{"compound": "AgCa2LiCl6", "space_group": "R3", "system": "-1% biaxial strain in the (0001) plane", "method": "optPBE-vdW", "remark": "doubtful", "mh* (harmonic average over directions) [m₀]": 3.874}
{"compound": "Pb2Sn2SeS3", "space_group": "Cmmm", "system": "+1% uniaxial strain along [001]", "method": "MACE-MPA-0 (machine-learned potential)", "total energy per atom referenced to zero strain [meV/atom]": 0.376, "σ (uniaxial, tension positive) [GPa]": 0.446}
{"compound": "YF3", "space_group": "Pmmn", "method": "r2SCAN", "electron effective mass [m₀]": 2.38}
{"compound": "MgCa3Te4O16", "space_group": "C2", "method": "DD-PBE0", "theoretical minimum vertical band gap [eV]": 4.386}
{"compound": "delafossite ScCuO2", "space_group": "R-3m", "system": "+1.5% biaxial strain in the (11-20) plane", "method": "r2SCAN", "total energy per atom referenced to zero strain [meV/atom]": 5.688, "average of the two in-plane principal stresses (tension taken as positive) [GPa]": 4.945}
{"compound": "Al8Ni2Rh4PtIr", "space_group": "Imm2", "method": "vdW-DF-cx", "remark": "doubtful: it includes the strain energy of another functional's geometry", "ΔEf [eV per atom]": -0.9}
{"compound": "VTaMgO6", "space_group": "Cm", "method": "HSE06", "mean atomic volume [Å³ per atom]": 12}
{"compound": "SrHfGe2O6", "space_group": "F-43m", "system": "on the lattice of SrHfPb2O6", "method": "r2SCAN+rVV10", "remark": "doubtful", "mh* (harmonic average over directions) [m₀]": 1.489}